GaAs, Sn incorporated on the As sublattice, charge state +1, 2 unpaired electrons / r2SCAN (remark: rough, as its electronic state depends on the k-points) / displacement of Sn from the lattice site: 0.02 Å